Calculations on the band of the bend of OH bonded to Al (mixed with the Al-O stretch of OH bonded to Al; 4 modes per cell) at the reacting site before the step O-H* + HfCl4 → O-HfCl3* + HCl on OH/H-terminated AlN(10-10) (one OH on each surface Al, one H on each surface N) (A_cell = 0.9 nm²) with DFT-PBEsol (remark: not checked against measurements; rough, from few k-points) yield an infrared intensity (per cell, summed over both in-plane directions) of 480 km/mol. Calculations on the reaction CH3OH* → CH2OH* + H* on Ir(211) precovered with 1.6 (EtCp) per nm² (1.82 nm² cell) with harmonic transition-state theory on RPBE//rev-vdW-DF2 (remark: the barrier may be too high, as the path starts above the reactants' lowest state; any barrier to entering the layer is left out) yield a log10 of the reaction probability per collision from the gas (300 °C, if the layer doesn't block it) of -7.2. With DFT (LDA), we obtain for layered hexagonal (held flat) Zn0.67Mg0.33O with Ga on 4.17% of the cation sites and compensating vacancies on 2.08% of the cation sites (stress-free, one quasi-random Zn29Mg16Ga2O48 cell) (remark: not checked against measurements) an energy relative to the wurtzite phase of 31.0 meV per formula unit. With r²SCAN+rVV10//rev-vdW-DF2, we obtain for elimination of one CH3CH(CH2)CH3 ligand from surface-bound Al(CH3CH(CH2)CH3)2(ethylcyclopentadienyl), leaving Al(CH3CH(CH2)CH3)(ethylcyclopentadienyl)* and CH3CH(CH2)CH3* on the Al-terminated (10-11) face of Ni2Al3 (remark: the same calculation in rev-vdW-DF2 missed its lab check; the barrier may be too low, as DFT didn't follow the whole path) an energy of the transition state relative to the gas-phase reactant of -1.65 eV. Calculations on monolayer GaSe-type AlTe on a polar monolayer of α-In2Se3-type In2S3 (1×1 on 1×1 cells, the polar layer strained to fit, the polar layer's dipole away from GaSe-type AlTe, which lies on its sixfold side) with rev-vdW-DF2 with spin-orbit coupling (remark: not checked against measurements; rough, as the gap is nearly or fully closed) yield a valence band maximum relative to the vacuum above (at 0.27 of the way from Γ to K) of -5.299 eV, a share of the valence band maximum on layer 1 from the bottom of 19 %, a share of the valence band maximum on layer 2 from the bottom of 81 %, a conduction band minimum relative to the vacuum above (at Γ) of -5.251 eV, a share of the conduction band minimum on layer 1 from the bottom of 53 % and a share of the conduction band minimum on layer 2 from the bottom of 47 %. With ωB97M-V//ωB97X-D3(BJ), we obtain for the gas-phase dissociation Mg(NH2)(NHtBu) → Mg(NHtBu) + NH2 (remark: not checked against measurements) a bond dissociation energy at 0 K of 3.70 eV. With harmonic transition-state theory on rev-vdW-DF2, we obtain for the elementary step BH2N(C(CH3)(NCH3))(CH3)* → BH2* + Me-amd* on the (0001) surface of cobalt (Me-amd: N,N'-dimethylacetamidinate) (remark: this method missed its lab check on barriers; a lower, chelated state may have been missed) a log10 of the forward rate constant in s⁻¹ (200 °C) of 5.0, a log10 of the forward rate constant in s⁻¹ (300 °C) of 6.6 and a log10 of the forward rate constant in s⁻¹ (400 °C) of 7.7. Calculations on the reaction Cu(acnac)2* + 2 H* (on O) → Cu vacancy holding 2 H + Cu(acnac)2(g) (acnac = 4-iminopent-2-en-2-olate) at a top Cu atom (originally bonded to 3 O) on bare CuO(111) (1.39 nm² cell) with RPBE//r²SCAN+rVV10 (remark: not checked against measurements; a state may be metastable; another spin state is close in energy; includes a change of distant moments; its electronic state is in doubt; r2SCAN+rVV10 distorts this crystal's cell) yield a desorption energy of the etch product of -0.80 eV. Calculations on a Zn atom (with a share of the trapped electrons; neighbours O at 2.00, 2.06 and 2.16 Å; nearest metal Zn at 2.53 Å; 6.23 Å from the defect) at interstitial H (charge -1; as a hydroxyl; nearest metals Ga at 2.5 Å, In at 2.7 Å, In at 3.0 Å, Ga at 3.1 Å and Zn at 3.1 Å) in In-Ga-Zn oxide (amorphous, 1:2:1 metal atomic ratio) with DFT-r2SCAN (remark: not checked against measurements; a learned potential made the glass; it may ionize in a larger cell; metals trap two of the electrons, and in HSE06 such forms are almost never as stable as charge +1; without the cell's charged background, about 0.2 eV higher per unit of positive charge; with the core hole its sign may differ) yield an initial-state Zn 1s binding-energy shift (relative to its element's mean in the defect-free film) of 0.23 eV and an initial-state Zn 1s binding-energy shift (relative to the same atom without the defect) of 0.01 eV. Calculations on a regular Si-O bond near the interface of HfO2/SiO2 on Si(110) (1.0 Å into the amorphous SiO2 from interface 1, the upper (110) face of Si against SiO2, total charge 0, reaction: among the atoms of Si-O + HF, a step that breaks O-H and F-H and forms O-H, Si-F, O-Hf and Si-F) with RPBE (remark: one path at one site in one model; not checked against measurements) yield an energy of the initial state relative to the neutral site alone and HF in the gas of 0.50 eV and an energy of the final state relative to the neutral site alone and HF in the gas of 0.98 eV. With RPBE//r²SCAN+rVV10, we obtain for the reaction HBr(g) → Br(surface) + 1/2 H2(g) on ZrN(100) surface carrying 9.5 adsorbed bromine atoms per nm², with no adsorbates beforehand (A = 0.84 nm² per surface cell) (remark: not checked against measurements) a mean reaction energy (from zero up to this coverage) of -1.11 eV. With r²SCAN+rVV10, we obtain for one Cd atom on free-standing monolayer 1H-MoSe2 with O in place of one Se of the upper face (at the transition state for passing through) a shortest Cd-Mo distance of 2.56 Å and a deformation energy of the sheet of 5.77 eV. With DFT-HSE06, we obtain for C on Al's site next to a vacancy of Al in α-Al2O3 [R-3c] (in its lowest form at each charge) (remark: the spin is unsure; the supercell may bias an open shell's anisotropy; not checked against measurements) a lowest principal value of the elastic dipole (positive if it expands the crystal) (charge 0) of 1.6 eV, a middle principal value of the elastic dipole (positive if it expands the crystal) (charge 0) of 4.3 eV and a highest principal value of the elastic dipole (positive if it expands the crystal) (charge 0) of 19.2 eV. With PBE0-D3(BJ)//ωB97X-D3(BJ), we obtain for the gas-phase dissociative ionization e⁻ + WO2(NEt2)2 → WO(NEt2)2 + O⁺ + 2 e⁻ (remark: not checked against measurements) a thermochemical threshold energy at 0 K of 21.00 eV. Calculations on the recoil ejection of Si from the surface of amorphous Si3N4 bearing NH2 and NH, reconstructed and then loaded with 3.4 HF per square nanometre (kick along the outward normal to the Si atom and not to its ligands, which has 3 Si-N and 1 Si-F bonds to the surface or its ligands and lies 2.02 Å below the highest atom, 1.16 nm² cell at 0 K) with HSE06 on r²SCAN geometries (remark: not checked against measurements; a learned potential made the glass) yield a frozen-atom removal energy (to take neutral Si far away with every atom frozen) of 19.16 eV. With LAK on r²SCAN geometries, we obtain for an O atom (bonded to 4 Zn; 3.93 Å from the defect) at interstitial H (charge -1; as a hydroxyl; nearest metals Zn at 2.4 Å, Zn at 2.4 Å, Zn at 2.6 Å, Zn at 2.8 Å and In at 2.9 Å) in amorphous In-Zn oxide (In:Zn = 1:5) (remark: such values missed their lab check; a learned potential made the glass; it may ionize in a larger cell; metals trap two of the electrons, and in HSE06 such forms are almost never as stable as charge +1) a quadrupole coupling C_Q of ¹⁷O of 4.79 MHz. Calculations on F at a vacancy trap on the C sublattice of AlTi2C [P63/mmc] (relative to the defect-free crystal, F adjacent to 6 Ti, HF as F source and H2 as by-product, pure C as reservoir for the removed C) with PBEsol on rescaled r²SCAN geometries (remark: not checked against measurements) yield a solution energy (without zero-point energy) of 1.58 eV and a solution energy (with zero-point energy from r2SCAN) of 1.52 eV. Calculations on substitutional Mn on the Co site at the coincidence-site interface of Si-terminated CoSi2(111) and elemental Ru(0001) (0.86 nm² of interface per solute atom, supercell with 7:13 surface cells, rotation angle 5.2°, in-plane strains in Ru of 2% and 2%) with DFT-r2SCAN (remark: not checked against measurements; an idealized interface, with no sites tried inside the Ru) yield a segregation energy from a substitutional site in bulk CoSi2 (negative if bound) (most stable site) of -1.07 eV. Calculations on a Cl atom (in Cl2HOTi; bonded to Ti; one of 2 alike) of the adsorbed product of the step O-TiCl3* + H2O → O-TiCl2(OH)* + HCl (earlier: TiCl4 binds at O-H and loses Cl as HCl) on surface-hydroxylated anatase TiO2(001) (4.7 OH_t/nm²) (surface concentration Γ = 0.78 nm⁻²) with r²SCAN on r²SCAN+rVV10 geometries (remark: the real surface's full reconstruction is left out; the product may have lower forms) yield a Bader charge of Cl (with the core hole, counting its charge) of 0.09 e. Calculations on Co(CO)3(NO)* → Co(CO)3* + NO* on Si-terminated CoSi2(111) with 2.7 N(CH3)2 nm⁻² preadsorbed (lateral cell area: 1.12 nm²) with harmonic transition-state theory on rev-vdW-DF2 (remark: this method missed its lab check on clean surfaces' barriers; any barrier to entering the layer is left out; DFT didn't follow the whole path; may be too fast, as any rise to the separated fragments isn't counted) yield a log10 of the reaction probability per collision from the gas (300 °C, if the layer doesn't block it) of -2.6. Calculations on 2H-MoS2 (P63/mmc) with Ta on 3.12% of the Mo sites (5.8×10²⁰ cm⁻³) (bulk layered crystal, periodic array of neutral dopants, at the undoped r2SCAN+rVV10 lattice, no spin-orbit coupling) with HSE06 on r²SCAN+rVV10 geometries (remark: this method missed its lab check) yield an optical effective mass along c (undoped host with as many holes in rigid bands) of 1.02 m_e and an optical effective mass perpendicular to c (undoped host with as many holes in rigid bands) of 0.711 m_e. With r²SCAN+rVV10, we obtain for a gain peak (mostly the symmetric C-H stretch of CH3 bonded to Pt) in the infrared difference spectrum (after less before, reacting groups only, field normal to the surface, 20 cm-1 line width) of the step Pt(MeCp)Me3 → C9H15Pt* + H* (Pt(MeCp)Me3 dissociates at a C-H bond of the ring's methyl) on bare Ru(0001) (1.0 nm² cell) (remark: not checked against measurements; the product may have lower forms) an infrared intensity gained (per cell, as that of one line of the same height) of 22 km/mol. With rev-vdW-DF2, we obtain for the loss of one H atom from adsorbed CH2C(OH)CHCO to the Pt(111) surface, leaving CH2C(O)CHCO* and H* (remark: not checked against measurements) a reaction energy (each species adsorbed separately) of 0.18 eV. Calculations on a Zn atom (bonded to 4 O; 2.70 Å from the defect) at interstitial H (charge -1; as a hydroxyl; nearest metals Zn at 2.2 Å, Zn at 2.4 Å, In at 2.5 Å, Zn at 2.7 Å and In at 2.7 Å) in In-Ga-Zn oxide (amorphous, 5:1:6 metal atomic ratio) with DFT-r2SCAN (remark: such values missed their lab check; a learned potential made the glass; it may ionize in a larger cell; metals trap two of the electrons, and in HSE06 such forms are almost never as stable as charge +1) yield a quadrupole coupling C_Q of ⁶⁷Zn of 35.9 MHz and a field-gradient asymmetry η of 0.65. Calculations on the O interstitial near the interface between HfO2/SiO2 and Si0.5Ge0.5(001) strained to Si (d = 0.1 Å from interface 1 (upper Si0.5Ge0.5(001)/a-SiO2 interface) into amorphous SiO2, q = 0: 2 Si neighbours, q = -2: 2 Si neighbours) with DFT-r2SCAN (remark: one site in one model; shallow levels aren't counted; the defect moves or rebonds away from this site) yield a stable charge across the gap of Si0.5Ge0.5 of 0.00 e. With binary-encounter-Bethe (BEB) theory on G0W0 levels//ωB97X-D3(BJ), we obtain for gaseous Hf(OMe)3(OSiMe3) (name: trimethoxo(trimethylsiloxo)hafnium) (remark: not checked against measurements) a peak total electron-impact ionization cross section of 33.9 Å² and an electron energy at the peak of the ionization cross section of 77 eV. Calculations on an In atom (bonded to 6 O; 3.19 Å from the defect) at an O vacancy with one H 3.9 Å away (charge +1; as H on metal; the missing O was bonded to 1 In and 3 Zn; the metals nearest to the vacant site are Zn at 2.0 Å, Zn at 2.1 Å, Zn at 2.4 Å, In at 2.5 Å and In at 3.0 Å) in In-Ga-Zn oxide (amorphous, 3:1:1 metal atomic ratio) with HSE06 on r²SCAN geometries (remark: such values missed their lab check, which had only other elements; a learned potential made the glass) yield a quadrupole coupling C_Q of ¹¹⁵In of -351 MHz. With DD-r²SCAN, we obtain for Ge_Hf in ZrHfO4 [Pc] (overall spin moment 1 μB when the defect charge is +1, 0 μB when it is 0) (remark: such values missed their lab check) an effective phonon energy (charge +1, along the +1/0 configuration coordinate) of 28 meV, a relaxation energy (charge 0, from the geometry of charge +1) of 1.52 eV, a Huang Rhys factor (charge 0, from the geometry of charge +1) of 45, an effective phonon energy (charge 0, along the +1/0 configuration coordinate) of 29 meV and an emission width at 0 K (electron capture at charge +1) of 0.56 eV. Calculations on an O atom (bonded to 2 In and 1 Ga; 2.92 Å from the defect) at an O vacancy holding one H (charge -1; as H on metal; the missing O was bonded to 3 Ga; nearest metals Ga at 1.6 Å, In at 2.2 Å, Ga at 2.3 Å, Ga at 2.9 Å and Ga at 3.4 Å) in amorphous In-Ga-O with In:Ga = 1:2 with DFT-r2SCAN (remark: not checked against measurements; a learned potential made the glass; metals trap two of the electrons, and in HSE06 such forms are almost never as stable as charge +1; without the cell's charged background, about 0.2 eV higher per unit of positive charge; with the core hole its sign may differ) yield an initial-state O 1s binding-energy shift (relative to its element's mean in the defect-free film) of -0.30 eV and an initial-state O 1s binding-energy shift (relative to the same atom without the defect) of -0.12 eV. Calculations on a Ga atom (bonded to 4 O; 3.62 Å from the defect) at interstitial H (charge -1; as a hydroxyl; nearest metals Zn at 2.4 Å, Zn at 2.5 Å, Ga at 2.6 Å, Zn at 2.7 Å and Ga at 3.2 Å) in amorphous Ga-Zn-O with Ga:Zn = 1:2 with DFT-r2SCAN (remark: such values missed their lab check; a learned potential made the glass; the structure isn't a minimum in HSE06; metals trap two of the electrons, and in HSE06 such forms are almost never as stable as charge +1; includes a lasting rearrangement of the glass) yield a quadrupole coupling C_Q of ⁷¹Ga of -5.9 MHz and a field-gradient asymmetry η of 0.64. Calculations on Ga vacancy point defect near the junction of GaN(0001) and Al0.5Ga0.5N lattice-coherent with it in the plane (4.2 Å deep in GaN from interface 2, the N-polar (000-1) face of GaN in contact with Al0.5Ga0.5N, 4-fold N coordinated) with HISS (remark: one site in one model; the same calculation in HSE06 missed its lab check) yield a transition level above valence band of GaN (0/-1) of 1.80 eV, a transition level above valence band of GaN (-1/-2) of 2.27 eV and a transition level above valence band of GaN (-2/-3) of 2.70 eV. With PBEsol on r²SCAN geometries, we obtain for Mn migration by the interstitial mechanism in MoSi2 [I4/mmm] (remark: not checked against measurements; a lower path may be missing) a migration barrier (within the (001) plane) of 2.04 eV.